LAK on r2SCAN geometries predicts that a Zn atom (bonded to 4 O at 1.89 to 2.06 Å) (the higher in coupling of 2 such) in amorphous InGaZnO4 (cooled at 3 K/ps) (defect-free, quenched sample 4) (remark: such values missed their lab check; a learned potential made the glass) has an electric quadrupole interaction constant C_Q(⁶⁷Zn) of -21.5 MHz.